Simulation summary

Mg3Ti2O5 [R-3m] was studied in r²SCAN, where its Debye mean of the sound speeds equals 6.68 km/s, its highest sound speed in any direction equals 9.89 km/s, its lowest sound speed in any direction equals 5.93 km/s, its acoustic impedance of a polycrystal equals 43.0 MRayl and its least lattice thermal conductivity at 300 K by Cahill's model equals 1.73 W/(m K). Within r²SCAN, Hf₃N₄ (hafnium(IV) nitride) [C2/m] is found to have a Debye mean of the sound speeds of 3.85 km/s, a highest sound speed in any direction of 6.67 km/s, a lowest sound speed in any direction of 3.03 km/s, an acoustic impedance of a polycrystal of 63.8 MRayl and a least lattice thermal conductivity at 300 K by Cahill's model of 1.11 W/(m K). LuOF (lutetium oxyfluoride) [F4̄3m] was studied in r²SCAN, where its Debye mean of the sound speeds equals 3.17 km/s, its highest sound speed in any direction equals 5.96 km/s, its lowest sound speed in any direction equals 2.46 km/s, its acoustic impedance of a polycrystal equals 50.9 MRayl and its least lattice thermal conductivity at 300 K by Cahill's model equals 1.02 W/(m K).